r²SCAN predicts that an In atom (bonded to 5 O; 3.10 Å from the defect) at an O vacancy holding one H (charge -1; as H on metal; the missing O was bonded to 3 In and 1 Ga; nearest metals Ga at 1.9 Å, In at 2.4 Å, In at 2.6 Å, In at 2.7 Å and In at 3.1 Å) in a-In-Ga-O (cation ratio In:Ga = 1:1) (remark: such values missed their lab check, which had only other elements; a learned potential made the glass; it may ionize in a larger cell; metals trap two of the electrons, and in HSE06 such forms are almost never as stable as charge +1; includes a lasting rearrangement of the glass) has a ¹¹⁵In quadrupole coupling C_Q (eQV_zz/h) of 289 MHz and a η (EFG) of 0.62.

HSE06 on r2SCAN geometries predicts that an In atom (bonded to 5 O; 2.92 Å from the defect) at an O vacancy with one H 3.8 Å away (charge -1; as H on metal; the missing O was bonded to 3 In; the metals nearest to the vacant site are In at 1.8 Å, In at 1.9 Å, In at 2.2 Å, In at 3.5 Å and In at 3.5 Å) in In$_2$O$_3$ (amorphous) (remark: such values missed their lab check, which had only other elements; a learned potential made the glass; it may ionize in a larger cell; metals trap two of the electrons, and in HSE06 such forms are almost never as stable as charge +1) has a ¹¹⁵In quadrupole coupling C_Q (eQV_zz/h) of -257 MHz.

HSE06 on r2SCAN geometries gives an In atom (with a share of the trapped electrons; neighbours O at 2.15, 2.18, 2.22 and 2.24 Å; nearest metal Zn at 2.84 Å; 1.71 Å from the defect) at an O vacancy (charge 0; the missing O was bonded to 1 In, 1 Ga and 2 Zn; nearest metals Zn at 1.7 Å, In at 1.7 Å, Zn at 1.8 Å, Ga at 2.4 Å and Ga at 3.6 Å) in amorphous mixed oxide of indium, gallium and zinc in the atomic proportions 1:4:1 (remark: such values missed their lab check, which had only other elements; a learned potential made the glass) a ¹¹⁵In quadrupole coupling C_Q (eQV_zz/h) of 160 MHz and a η (EFG) of 0.49.

r²SCAN gives an In atom (bonded to 6 O; 3.12 Å from the defect) at an O vacancy with one H 2.7 Å away (charge -1; as H on metal; the missing O was bonded to 1 In, 1 Ga and 1 Zn; the metals nearest to the vacant site are In at 1.3 Å, Ga at 1.6 Å, Zn at 2.7 Å, In at 3.1 Å and Ga at 3.4 Å) in melt-quenched amorphous InGaZnO$_4$ (quench rate 270 K/ps) (remark: such values missed their lab check, which had only other elements; a learned potential made the glass; metals trap two of the electrons, and in HSE06 such forms are almost never as stable as charge +1) a ¹¹⁵In quadrupole coupling C_Q (eQV_zz/h) of 187 MHz and a η (EFG) of 0.13.

r²SCAN gives an In atom (bonded to 6 O; 3.83 Å from the defect) at interstitial H (charge -1; as H on metal; nearest metals In at 1.9 Å, In at 2.0 Å, Zn at 2.7 Å, In at 3.2 Å and In at 3.4 Å) in a-In-Zn-O (cation ratio In:Zn = 5:1) (remark: such values missed their lab check, which had only other elements; a learned potential made the glass; usually not the lowest form at this charge; the sign means little, as η is near 1) a ¹¹⁵In quadrupole coupling C_Q (eQV_zz/h) of -75 MHz and a η (EFG) of 0.98.

r²SCAN gives an In atom (bonded to 5 O; 3.14 Å from the defect) at an O vacancy (charge 0; the missing O was bonded to 3 In; nearest metals In at 1.7 Å, In at 2.1 Å, In at 2.5 Å, In at 3.1 Å and In at 3.1 Å) in amorphous mixed oxide of indium, gallium and zinc in the atomic proportions 4:1:1 (remark: such values missed their lab check, which had only other elements; a learned potential made the glass; it may ionize in a larger cell) a ¹¹⁵In quadrupole coupling C_Q (eQV_zz/h) of -278 MHz and a η (EFG) of 0.87.

LAK on r2SCAN geometries predicts that an In atom (bonded to 6 O; 2.92 Å from the defect) at interstitial H (charge +1; as a hydroxyl; nearest metals Ga at 2.3 Å, In at 2.6 Å, In at 2.7 Å, In at 2.9 Å and In at 2.9 Å) in amorphous In-Ga-Zn oxide (In:Ga:Zn = 2:3:1) (remark: such values missed their lab check, which had only other elements; a learned potential made the glass) has a ¹¹⁵In quadrupole coupling C_Q (eQV_zz/h) of -205 MHz.

HSE06 on r2SCAN geometries gives an In atom (bonded to 5 O; to 6 O without the defect; 2.56 Å from the defect) at an O vacancy with one H 2.7 Å away (charge -1; as H on metal; the missing O was bonded to 4 In; the metals nearest to the vacant site are In at 1.9 Å, In at 2.3 Å, In at 2.6 Å, In at 2.7 Å and In at 2.8 Å) in amorphous mixed oxide of indium, gallium and zinc in the atomic proportions 3:1:1 (remark: such values missed their lab check, which had only other elements; a learned potential made the glass; it may ionize in a larger cell; metals trap two of the electrons, and in HSE06 such forms are almost never as stable as charge +1) a ¹¹⁵In quadrupole coupling C_Q (eQV_zz/h) of -289 MHz.

HSE06 on r2SCAN geometries predicts that an In atom (bonded to 6 O; 3.88 Å from the defect) at an O vacancy (charge 0; the missing O was bonded to 1 In and 2 Ga; nearest metals Ga at 1.5 Å, In at 2.1 Å, Ga at 2.1 Å, In at 3.0 Å and In at 3.5 Å) in amorphous In-Ga oxide (In:Ga = 2:1) (remark: such values missed their lab check, which had only other elements; a learned potential made the glass) has a ¹¹⁵In quadrupole coupling C_Q (eQV_zz/h) of -88 MHz.

LAK on r2SCAN geometries gives an In atom (with a share of the trapped electrons; neighbours O at 2.10, 2.17 and 2.28 Å; nearest metal Ga at 2.66 Å; 1.72 Å from the defect) at an O vacancy with one H 3.6 Å away (charge -1; as H on metal; the missing O was bonded to 1 In, 2 Ga and 1 Zn; the metals nearest to the vacant site are Ga at 1.3 Å, In at 1.7 Å, Zn at 2.7 Å, Ga at 3.1 Å and Zn at 3.3 Å) in amorphous mixed oxide of indium, gallium and zinc in the atomic proportions 2:1:3 (remark: such values missed their lab check, which had only other elements; a learned potential made the glass; metals trap two of the electrons, and in HSE06 such forms are almost never as stable as charge +1; the sign means little, as η is near 1) a ¹¹⁵In quadrupole coupling C_Q (eQV_zz/h) of -325 MHz and a η (EFG) of 0.89.

r²SCAN predicts that an In atom (with a share of the trapped electrons; neighbours O at 2.20, 2.23, 2.25 and 2.28 Å; nearest metal Zn at 2.56 Å; 2.7 Å from the defect) at interstitial H (charge -1; as a hydroxyl; nearest metals Zn at 2.5 Å, Zn at 2.7 Å, In at 2.7 Å, In at 3.0 Å and In at 3.0 Å) in a-In-Zn-O (cation ratio In:Zn = 2:1) (remark: such values missed their lab check, which had only other elements; a learned potential made the glass; the structure isn't a minimum in HSE06; it may ionize in a larger cell; metals trap two of the electrons, and in HSE06 such forms are almost never as stable as charge +1; includes a lasting rearrangement of the glass) has a ¹¹⁵In quadrupole coupling C_Q (eQV_zz/h) of -315 MHz and a η (EFG) of 0.33.

HSE06 on r2SCAN geometries gives an In atom (bonded to 5 O; to 6 O without the defect; 3.51 Å from the defect) at an O vacancy (charge +2; the missing O was bonded to 2 Ga; nearest metals Ga at 2.2 Å, Ga at 2.7 Å, Ga at 2.9 Å, In at 3.4 Å and In at 3.5 Å) in a-In-Ga-O (cation ratio In:Ga = 1:2) (remark: such values missed their lab check, which had only other elements; a learned potential made the glass) a ¹¹⁵In quadrupole coupling C_Q (eQV_zz/h) of 291 MHz.

LAK on r2SCAN geometries gives an In atom (bonded to 6 O; 3.92 Å from the defect) at an O vacancy (charge +2; the missing O was bonded to 2 In and 1 Zn; nearest metals In at 2.1 Å, Zn at 2.2 Å, In at 2.3 Å, Zn at 2.6 Å and Zn at 3.2 Å) in a-In-Zn-O (cation ratio In:Zn = 1:2) (remark: such values missed their lab check, which had only other elements; a learned potential made the glass) a ¹¹⁵In quadrupole coupling C_Q (eQV_zz/h) of 201 MHz.

HSE06 on r2SCAN geometries predicts that an In atom (bonded to 5 O at 2.07 to 2.27 Å) in amorphous mixed oxide of indium, gallium and zinc in the atomic proportions 10:1:1 (defect-free, quenched sample 7) (remark: such values missed their lab check, which had only other elements; a learned potential made the glass) has a ¹¹⁵In quadrupole coupling C_Q (eQV_zz/h) of 171 MHz.

r²SCAN predicts that an In atom (bonded to 5 O; 3.41 Å from the defect) at interstitial H (charge -1; as a hydroxyl; nearest metals Ga at 2.3 Å, Ga at 2.6 Å, Zn at 2.6 Å, Ga at 2.7 Å and In at 2.9 Å) in amorphous mixed oxide of indium, gallium and zinc in the atomic proportions 3:2:1 (remark: such values missed their lab check, which had only other elements; a learned potential made the glass; it may ionize in a larger cell; metals trap two of the electrons, and in HSE06 such forms are almost never as stable as charge +1) has a ¹¹⁵In quadrupole coupling C_Q (eQV_zz/h) of 206 MHz and a η (EFG) of 0.75.

HSE06 on r2SCAN geometries predicts that an In atom (bonded to 4 O; 3.48 Å from the defect) at an O vacancy (charge 0; the missing O was bonded to 2 In and 2 Zn; nearest metals In at 1.5 Å, Zn at 2.0 Å, In at 2.5 Å, Zn at 2.5 Å and Zn at 3.3 Å) in a-In-Zn-O (cation ratio In:Zn = 1:5) (remark: such values missed their lab check, which had only other elements; a learned potential made the glass; includes a lasting rearrangement of the glass) has a ¹¹⁵In quadrupole coupling C_Q (eQV_zz/h) of -118 MHz.

r²SCAN gives an In atom (bonded to 6 O; 3.72 Å from the defect) at an O vacancy (charge 0; the missing O was bonded to 2 In and 1 Ga; nearest metals In at 1.5 Å, In at 2.0 Å, Ga at 2.1 Å, Ga at 3.2 Å and Zn at 3.4 Å) in amorphous mixed oxide of indium, gallium and zinc in the atomic proportions 2:1:2 (remark: such values missed their lab check, which had only other elements; a learned potential made the glass) a ¹¹⁵In quadrupole coupling C_Q (eQV_zz/h) of -136 MHz and a η (EFG) of 0.88.

r²SCAN predicts that an In atom (bonded to 5 O at 2.10 to 2.30 Å) in amorphous In-Zn oxide (In:Zn = 1:1) (defect-free, quenched sample 7) (remark: such values missed their lab check, which had only other elements; a learned potential made the glass; the sign means little, as η is near 1) has a ¹¹⁵In quadrupole coupling C_Q (eQV_zz/h) of 177 MHz and a η (EFG) of 0.92.

HSE06 on r2SCAN geometries predicts that an In atom (bonded to 6 O at 2.11 to 2.55 Å) in a-In-Zn-O (cation ratio In:Zn = 1:3) (defect-free, quenched sample 7) (remark: such values missed their lab check, which had only other elements; a learned potential made the glass) has a ¹¹⁵In quadrupole coupling C_Q (eQV_zz/h) of 324 MHz.

r²SCAN gives an In atom (bonded to 6 O; 3.27 Å from the defect) at an O vacancy (charge 0; the missing O was bonded to 4 Zn; nearest metals Zn at 1.5 Å, Zn at 1.6 Å, Zn at 1.7 Å, Zn at 2.9 Å and Zn at 3.2 Å) in amorphous mixed oxide of indium, gallium and zinc in the atomic proportions 5:1:6 (remark: such values missed their lab check, which had only other elements; a learned potential made the glass) a ¹¹⁵In quadrupole coupling C_Q (eQV_zz/h) of 316 MHz and a η (EFG) of 0.34.

r²SCAN gives an In atom (bonded to 6 O; 2.93 Å from the defect) at interstitial H (charge -1; as a hydroxyl; nearest metals In at 2.3 Å, In at 2.4 Å, In at 2.7 Å, In at 2.9 Å and In at 2.9 Å) in a-In-Ga-O (cation ratio In:Ga = 3:1) (remark: such values missed their lab check, which had only other elements; a learned potential made the glass; metals trap two of the electrons, and in HSE06 such forms are almost never as stable as charge +1) a ¹¹⁵In quadrupole coupling C_Q (eQV_zz/h) of 231 MHz and a η (EFG) of 0.83.

r²SCAN predicts that an In atom (with a share of the trapped electrons; neighbours O at 2.04, 2.10 and 2.30 Å; nearest metal Zn at 2.73 Å; 1.82 Å from the defect) at an O vacancy holding one H (charge -1; as H on metal; the missing O was bonded to 1 In and 2 Zn; nearest metals Zn at 1.6 Å, Zn at 1.8 Å, In at 1.8 Å, In at 2.8 Å and Zn at 2.8 Å) in amorphous In-Ga-Zn oxide (In:Ga:Zn = 1:1:4) (remark: such values missed their lab check, which had only other elements; a learned potential made the glass; metals trap two of the electrons, and in HSE06 such forms are almost never as stable as charge +1) has a ¹¹⁵In quadrupole coupling C_Q (eQV_zz/h) of 313 MHz and a η (EFG) of 0.79.

LAK on r2SCAN geometries gives an In atom (with a share of the trapped electrons; neighbours O at 2.14, 2.17, 2.21 and 2.22 Å; nearest metal Ga at 2.75 Å; 3.59 Å from the defect) at an O vacancy holding one H (charge -1; as H on metal; the missing O was bonded to 1 In and 2 Ga; nearest metals In at 1.9 Å, Ga at 2.0 Å, Ga at 2.8 Å, Ga at 3.5 Å and Ga at 3.6 Å) in amorphous In-Ga oxide (In:Ga = 1:5) (remark: such values missed their lab check, which had only other elements; a learned potential made the glass; it may ionize in a larger cell; metals trap two of the electrons, and in HSE06 such forms are almost never as stable as charge +1) a ¹¹⁵In quadrupole coupling C_Q (eQV_zz/h) of -311 MHz and a η (EFG) of 0.79.

LAK on r2SCAN geometries gives an In atom (bonded to 6 O; 2.33 Å from the defect) at interstitial H (charge -1; as a hydroxyl; nearest metals In at 2.3 Å, Zn at 2.5 Å, In at 2.5 Å, In at 2.7 Å and Zn at 3.0 Å) in amorphous In-Ga-Zn oxide (In:Ga:Zn = 5:1:3) (remark: such values missed their lab check, which had only other elements; a learned potential made the glass; metals trap two of the electrons, and in HSE06 such forms are almost never as stable as charge +1; includes a lasting rearrangement of the glass) a ¹¹⁵In quadrupole coupling C_Q (eQV_zz/h) of 207 MHz.

LAK on r2SCAN geometries gives an In atom (bonded to 5 O and 1 H; to 6 O without the defect; 2.02 Å from the defect) at an O vacancy with one H 2.6 Å away (charge -1; as H on metal; the missing O was bonded to 1 In, 1 Ga and 2 Zn; the metals nearest to the vacant site are Ga at 1.6 Å, In at 1.7 Å, Zn at 2.2 Å, Zn at 2.3 Å and Zn at 3.6 Å) in amorphous mixed oxide of indium, gallium and zinc in the atomic proportions 2:1:1 (remark: such values missed their lab check, which had only other elements; a learned potential made the glass; metals trap two of the electrons, and in HSE06 such forms are almost never as stable as charge +1; the sign means little, as η is near 1) a ¹¹⁵In quadrupole coupling C_Q (eQV_zz/h) of 186 MHz.

r²SCAN gives an In atom (bonded to 6 O; 3.74 Å from the defect) at an O vacancy holding two H (charge +2; as one H on metal and a hydroxyl; the missing O was bonded to 1 In, 1 Ga and 2 Zn; nearest metals Zn at 2.0 Å, Zn at 2.0 Å, In at 2.2 Å, Ga at 2.4 Å and Zn at 3.4 Å) in amorphous mixed oxide of indium, gallium and zinc in the atomic proportions 1:1:2 (remark: such values missed their lab check, which had only other elements; a learned potential made the glass) a ¹¹⁵In quadrupole coupling C_Q (eQV_zz/h) of 167 MHz and a η (EFG) of 0.89.